Crystal & Case & Functional & Remark & Polar displacement of the cations relative to the anions in the film's middle (in-plane magnitude) [Å] & Polar displacement of the cations relative to the anions in the film's middle (out-of-plane magnitude) [Å] \\
\hline
a free-standing (100) film of 12 cation layers cut from tetragonal (P42/nmc) HfO2 & indexed on a 3.6 × 3.6 × 5.2 Å cell, bare & r2SCAN+rVV10 & not checked against measurements; it may have no barrier to the lower form; only metastable & 0.019 & 0.011 \\